Computed values

r2SCAN run on RuGaCa2O6 [P21/c, no. 14] finished: magnetic moment = 0.00 μB per atom
r2SCAN run on TiPuCa2N4 [P2/m, no. 10] finished: magnetic moment = 0.50 μB per atom
r²SCAN+U+rVV10 run on hohmannite (Fe2O(SO4)2·8H2O) [P-1] finished: magnetic moment = 0.00 μB per atom
r2SCAN run on MgCo3In2 [P4/mmm] finished: magnetic moment = 0.00 μB per atom
r2SCAN run on ZnGd2BaO5 [Pnma, no. 62] finished: magnetic moment = 0.00 μB per atom
r2SCAN run on PdRuSrAs2 [I-4m2, no. 119] finished: magnetic moment = 0.02 μB per atom
r²SCAN+rVV10 run on BiCe2Tl3Se6 [C2/m, no. 12] finished: magnetic moment = 0.00 μB per atom
r2SCAN run on Ca4ScMg5 [P4/mmm] finished: magnetic moment = 0.03 μB per atom
r2SCAN run on NiCoMnSb [F-43m, no. 216] finished: magnetic moment = 1.51 μB per atom
r²SCAN+rVV10 run on CdGdFrTe3 [Cmcm, no. 63] finished: magnetic moment = 0.00 μB per atom
r2SCAN run on Cs3Sr(BO3)2 [P-3m1] finished: magnetic moment = 0.08 μB per atom
r2SCAN run on Ti4Nb2In3 [C2/m] finished: magnetic moment = 0.00 μB per atom
r2SCAN run on Pt2RhCr [I4/mmm, no. 139] finished: magnetic moment = 0.00 μB per atom
r2SCAN run on NpSc3Na4S8 [R-3m, no. 166] finished: magnetic moment = 0.00 μB per atom
r2SCAN run on ScY2 [Cm, no. 8] finished: magnetic moment = 0.69 μB per atom
r2SCAN run on Ni12Fe3Ta [P4/mmm, no. 123] finished: magnetic moment = 0.00 μB per atom
r2SCAN run on In9Co2Ca [P6/mmm, no. 191] finished: magnetic moment = 0.00 μB per atom
r2SCAN run on Rb2CuF5 [P4/mmm] finished: magnetic moment = 0.00 μB per atom
r2SCAN run on ZnCrTa [R-3m, no. 166] finished: magnetic moment = 0.14 μB per atom
r²SCAN+U+rVV10 run on CrCuRbCl6 [C2, no. 5] finished: magnetic moment = 0.00 μB per atom
r²SCAN+U run on Na3NiCO7P [P21/m, no. 11] finished: magnetic moment = 0.00 μB per atom
r2SCAN run on Pu2LiKS4 [Cmcm, no. 63] finished: magnetic moment = 1.25 μB per atom
r2SCAN run on HfCrMn [Imma] finished: magnetic moment = 0.02 μB per atom
r²SCAN+rVV10 run on FeBaB [P4/nmm, no. 129] finished: magnetic moment = 0.00 μB per atom
r²SCAN+U run on SnZrMnO6 [P42nm, no. 102] finished: magnetic moment = 0.00 μB per atom
r²SCAN+rVV10 run on MgCe2Rb3Se6 [C2/m, no. 12] finished: magnetic moment = 0.00 μB per atom
r²SCAN+U+rVV10 run on MnPbGe2Cl8 [P-1, no. 2] finished: magnetic moment = 0.00 μB per atom
r²SCAN+U run on La3YbCu2O8 [P4mm] finished: magnetic moment = 0.00 μB per atom
r2SCAN run on Nb8Fe2PdSb4 [I-42m] finished: magnetic moment = 0.00 μB per atom
r2SCAN run on Ni4FeZr [F-43m, no. 216] finished: magnetic moment = 0.69 μB per atom
r2SCAN run on Rh2CaBa3O9 [P-3m1, no. 164] finished: magnetic moment = 0.27 μB per atom
r2SCAN run on ZnPtFeTi [F-43m, no. 216] finished: magnetic moment = 0.00 μB per atom